Simulation summary

Crystal & Symmetry & Theory & Mass-specific isochoric heat capacity at 298 K [J g⁻¹ K⁻¹] \\
\hline
BaF$_6$Mg$_2$ & P4/mmm, no. 123 & r²SCAN & 0.638 \\
La4Al2O9 & P21/c & r²SCAN & 0.388 \\
AsAuCaSr & F$\bar{4}$3m, no. 216 & r²SCAN+rVV10 & 0.243 \\
F$_6$GaNiPd & C2/c, no. 15 & r²SCAN+U & 0.543 \\
Mg$_5$MnSe$_6$ & C2/m, no. 12 & r²SCAN & 0.436 \\
Ag$_2$Cs$_2$Te$_4$Zr & C222, no. 21 & r²SCAN+rVV10 & 0.202 \\
Bi$_3$InSe$_6$ & R3m, no. 160 & r²SCAN+rVV10 & 0.200 \\
SrCa8As6 & R-3 & r²SCAN+rVV10 & 0.415 \\
CdO$_2$Zn & Pna2$_1$, no. 33 & r²SCAN & 0.393 \\
wurtzite AlN & - & r²SCAN & 0.724 \\
Ba7Nb(BO3)6 & R-3 & r²SCAN & 0.397 \\
Cu2Nb8O21 & C2/m & r²SCAN & 0.478 \\
LiTcO4·3H2O & P63mc & r²SCAN+rVV10 & 0.978 \\
Al$_4$O$_{15}$Sr$_6$Y$_2$ & C2, no. 5 & r²SCAN & 0.498 \\
BiInPd$_2$Zr$_2$ & I$\bar{4}$2d, no. 122 & r²SCAN & 0.200 \\
AlLuO$_3$ & Pnma, no. 62 & r²SCAN & 0.359 \\